Q: What does r²SCAN+SOC give for CoCdO2 (P4/mmm)?
A: The net magnetization is 0.75 Bohr magnetons per atom.

Task: estimate the DFT (LDA) result for FeSCl7 (P1).
Answer: net magnetization 0.56 Bohr magnetons per atom

Task: estimate the hybrid DFT (HSE06) result for NiPdFe (C2/m) (remark: doubtful: it relaxed to a cell whose proportions differ from the given one's by over 8%).
Answer: net magnetization 1.53 Bohr magnetons per atom

Q: What does rev-vdW-DF2+SOC give for VHf3Se8 (R-3m) (remark: doubtful)?
A: The net magnetization is 0.10 Bohr magnetons per atom.

Q: What does DFT (PBEsol) give for RuCo3GeSi3 (R3)?
A: The net magnetization is 0.11 Bohr magnetons per atom.

Task: estimate the DFT (r2SCAN) result for Co2Pd2Ni3 (Cm) (+4.5% shear strain between [010] and [100]).
Answer: net magnetization 0.96 Bohr magnetons per atom

Task: estimate the BEEF-vdW result for Pt2Ni3Co3 (R3m).
Answer: net magnetization 1.02 Bohr magnetons per atom

Q: What does LDA+U give for AuCu3InDy (R3m)?
A: The net magnetization is 0.84 Bohr magnetons per atom.

Task: estimate the DFT (PBEsol) result for CrHf4N4 (I4/m) (lattice parameters set to Hf4TiN4 values).
Answer: net magnetization 0.02 Bohr magnetons per atom

Q: What does hybrid DFT (HSE06) give for RuMnCaSi2 (I-4m2) (120° spiral magnetic order)?
A: The net magnetization is 0.00 Bohr magnetons per atom.

Q: What does rVV10 give for VSn2PtSe8 (P3m1) (+1.6% uniaxial strain along [0001])?
A: The net magnetization is 0.10 Bohr magnetons per atom.

Q: What does DFT (LDA) give for Fe3Ta2Zr (P4/mmm) (ferromagnetic)?
A: The net magnetization is 0.30 Bohr magnetons per atom.

Task: estimate the hybrid DFT (HSE06) result for FeRbI3 (P63/mmc) (up-up-down-down spin configuration).
Answer: net magnetization 0.00 Bohr magnetons per atom

Task: estimate the BEEF-vdW result for IrUSb (F-43m).
Answer: net magnetization 0.67 Bohr magnetons per atom

Task: estimate the DFT (PBEsol) result for Ni4RhFe (Amm2) (under biaxial strain of +2% in the (001) plane).
Answer: net magnetization 1.04 Bohr magnetons per atom

Task: estimate the DFT (r2SCAN) result for Ni5Lu (P6/mmm) (uniaxially strained by +2% along [0001]).
Answer: net magnetization 0.31 Bohr magnetons per atom

Task: estimate the PBEsol+SOC result for Pt2PdFe9 (P4/mmm).
Answer: net magnetization 2.06 Bohr magnetons per atom

Task: estimate the hybrid DFT (HSE06) result for TiCuO3 (P-1).
Answer: net magnetization 0.00 Bohr magnetons per atom

Q: What does DFT (PBEsol) give for Au5Cr (C2/m) (uniaxially strained by +1% along [001])?
A: The net magnetization is 0.00 Bohr magnetons per atom.

Task: estimate the hybrid DFT (HSE06) result for Co3Ni5 (I-4m2).
Answer: net magnetization 1.23 Bohr magnetons per atom

Q: What does AM05 give for FeTiO3 (R-3c) (remark: not the ground state)?
A: The net magnetization is 0.80 Bohr magnetons per atom.

Q: What does HSEsol give for Fe5Co2Ni5 (C2/m) (+3.38% shear strain between [010] and [001])?
A: The net magnetization is 1.88 Bohr magnetons per atom.

Q: What does hybrid DFT (HSE06) give for Pb2RuCaO6 (R-3) (R-3 ordered phase, 50% dissimilar pairs)?
A: The net magnetization is 0.20 Bohr magnetons per atom.

Q: What does SCAN give for Al2Ru3Mn (P4/mmm) (remark: not the ground state)?
A: The net magnetization is 0.38 Bohr magnetons per atom.

Q: What does MGGAC give for SnV3O8 (P2)?
A: The net magnetization is 0.25 Bohr magnetons per atom.

Task: estimate the r²SCAN+D3(BJ) result for VW2Se4Te2 (P3m1) (under biaxial strain of -3% in the (0001) plane).
Answer: net magnetization 0.11 Bohr magnetons per atom

Q: What does DFT (PBEsol) give for TaHfCr2C2N2 (C2/m)?
A: The net magnetization is 0.49 Bohr magnetons per atom.

Q: What does DFT (LDA) give for FeSc2BaO6 (R-3)?
A: The net magnetization is 0.20 Bohr magnetons per atom.

Task: estimate the DFT (LDA) result for FeCo2Ni (I-4m2).
Answer: net magnetization 1.51 Bohr magnetons per atom

Task: estimate the DFT (PBEsol) result for BaNiO2 (P3121) (spins parallel) (remark: doubtful).
Answer: net magnetization 0.50 Bohr magnetons per atom

Q: What does DFT (PBEsol) give for NiBa2F6 (P-3m1)?
A: The net magnetization is 0.22 Bohr magnetons per atom.

Task: estimate the WC result for RuTiZrPb3O9 (Amm2) (under biaxial strain of +1.2% in the (100) plane).
Answer: net magnetization 0.12 Bohr magnetons per atom